Simulation summary

When a surface Ir atom (bonded to H and 9 Ir; 1.2 Å below the adsorbate-free surface's top heavy atom) beside reacted SiH4 (split into SiH2 (on Ir and O) and 2 × H (on Ir)) on Ir(111) surface with a 1/4 ML (2×2) oxygen overlayer in fcc hollow sites (adsorbate coverage of 0.98 per nm²) is calculated with r2SCAN on r2SCAN+rVV10 geometries (remark: other products may be lower), the ground-state q<sub>Bader</sub>(Ir) is -0.02 e and the final-state partial charge on Ir from Bader analysis, including the charge of the core hole is -0.18 e.